Calculated properties

diamond (C), Al-vacancy complex (Al(C)–V(C)), charge -2, spin 1/2, about C2h symmetry, nucleus: C with 4 C at 1.53 to 1.55 Å, 2.44 Å from the atom with the most spin, mean of 4 alike / PBEsol on HSE06 geometries (remark: not a gapped ground state in this method) / isotropic ¹³C hyperfine coupling a: 7.16 MHz / axial ¹³C hyperfine coupling b (A∥ = a + 2b): 1.62 MHz / net spin on the atom (in its Voronoi cell): 0.011 electrons